{"formula": "CaCdPb", "sg": "P-62m", "xc": "PBE+D3(BJ)", "volume [A^3/atom]": 27.7}
{"formula": "CoNi2Pt", "sg": "Cmmm", "xc": "RPBE", "magnetic moment [μ_B/atom]": 0.85}